Calculated properties

[rSCAN] Y5Ge3 (space group P63/mcm), at 3 GPa: electronic DOS in a window of about ±0.4 eV centered on the Fermi energy = 0.525 states/eV per atom
[vdW-DF-C09] CuInSe2 (space group C2/m), P2/m atomic arrangement with 50% mixed pairs: electronic DOS in a window of about ±0.4 eV centered on the Fermi energy = 0.433 states/eV per atom
[AM05] Ni2Cu4SnSb7 (space group Pm): electronic DOS in a window of about ±0.4 eV centered on the Fermi energy = 0.427 states/eV per atom
[r2SCAN] Co4Si (space group I4/m), no spin: electronic DOS in a window of about ±0.4 eV centered on the Fermi energy = 1.346 states/eV per atom, relative energy (reference: run with ferromagnetic initial moments) = 198.2 meV per Co atom
[PBEsol] Nb3Mo13 (space group Amm2), biaxial ε_∥ = -0.8%, (001) plane: electronic DOS in a window of about ±0.4 eV centered on the Fermi energy = 0.557 states/eV per atom, total energy per atom referenced to zero strain = 2.524 meV per atom, average in-plane normal stress (+ tensile, − compressive) = -3.140 GPa
[r2SCAN] Hf4Pt2In5 (space group P2/m), biaxial ε_∥ = -2.25%, (001) plane: electronic DOS in a window of about ±0.4 eV centered on the Fermi energy = 0.492 states/eV per atom, total energy per atom referenced to zero strain = 10.34 meV per atom, average in-plane normal stress (+ tensile, − compressive) = -3.213 GPa
[AM05] Mn2Hf2CSi2 (space group I4/mmm), ferromagnetic: electronic DOS in a window of about ±0.4 eV centered on the Fermi energy = 0.713 states/eV per atom, spin polarization P close to the Fermi level = -13.67 %, largest local magnetic moment (spin contribution) = 0.660 Bohr magnetons
[MS0] MoCo2Al (space group Fm-3m), magnetic configuration: parallel: electronic DOS in a window of about ±0.4 eV centered on the Fermi energy = 0.466 states/eV per atom, spin polarization P close to the Fermi level = 84.24 %, largest local magnetic moment (spin contribution) = 1.326 Bohr magnetons
[PBEsol] Ba4CuAgAu2O8 (space group I4/mmm), pressure: 10 GPa (remark: doubtful: the average over energy may be far from the value at the Fermi level itself, and can even change the other way): electronic DOS in a window of about ±0.4 eV centered on the Fermi energy = 0.559 states/eV per atom
[r2SCAN] Cu2SnSb (space group Pmc21), on the lattice of Au2SnSb (remark: doubtful): electronic DOS in a window of about ±0.4 eV centered on the Fermi energy = 0.439 states/eV per atom
[PBEsol] TaNb5P6 (space group Amm2): electronic DOS in a window of about ±0.4 eV centered on the Fermi energy = 0.323 states/eV per atom
[HSE06] NiAgSn6 (space group P-3): electronic DOS in a window of about ±0.4 eV centered on the Fermi energy = 0.373 states/eV per atom
[TM] WCu3 (space group Immm): electronic DOS in a window of about ±0.4 eV centered on the Fermi energy = 0.599 states/eV per atom
[rVV10] Mo2Re2S5TeSe2 (space group Pm): electronic DOS in a window of about ±0.4 eV centered on the Fermi energy = 0.471 states/eV per atom
[PBEsol] SrRh6Sn3Bi (space group P-6m2): electronic DOS in a window of about ±0.4 eV centered on the Fermi energy = 0.477 states/eV per atom
[PBEsol] TaNbAu8Ag2 (space group P4/mmm), -1.5% uniaxial deformation along [001]: electronic DOS in a window of about ±0.4 eV centered on the Fermi energy = 0.472 states/eV per atom, stress along the uniaxial loading direction (positive for tension) = -0.737 GPa
[PBEsol] La2YMn4Sn4 (space group Immm) (remark: not the ground state): electronic DOS in a window of about ±0.4 eV centered on the Fermi energy = 1.010 states/eV per atom, spin polarization P close to the Fermi level = -40.80 %, largest local magnetic moment (spin contribution) = 3.316 Bohr magnetons
[HSE06] Ba4MnCuSi6 (space group Fmm2) (remark: not the ground state): electronic DOS in a window of about ±0.4 eV centered on the Fermi energy = 0.325 states/eV per atom, spin polarization P close to the Fermi level = -25.26 %, largest local magnetic moment (spin contribution) = 4.358 Bohr magnetons
[optB88-vdW] ZrTi5S8 (space group Cmmm), uniaxial [001] strain of +3%, laterally clamped: electronic DOS in a window of about ±0.4 eV centered on the Fermi energy = 0.796 states/eV per atom
[r²SCAN+D3(BJ)] HfTiZr2Se2Te6 (space group P1): electronic DOS in a window of about ±0.4 eV centered on the Fermi energy = 0.271 states/eV per atom
[r²SCAN+rVV10] Cr4MgGa (space group P4/nmm), at the lattice parameters of Cr4AlGa (remark: doubtful: the cells may be in different spin or electronic states, so their differences needn't come from the stated change): electronic DOS in a window of about ±0.4 eV centered on the Fermi energy = 0.360 states/eV per atom
[WC] Ni2In (space group Pnma): electronic DOS in a window of about ±0.4 eV centered on the Fermi energy = 0.788 states/eV per atom
[PBEsol] MgNi2O4 (space group I4_1/a), ferromagnetic: electronic DOS in a window of about ±0.4 eV centered on the Fermi energy = 0.372 states/eV per atom, spin polarization P close to the Fermi level = 67.74 %, largest local magnetic moment (spin contribution) = 0.722 Bohr magnetons
[BLYP] Mg2Ge3ZnS6 (space group P2/m): electronic DOS in a window of about ±0.4 eV centered on the Fermi energy = 0.052 states/eV per atom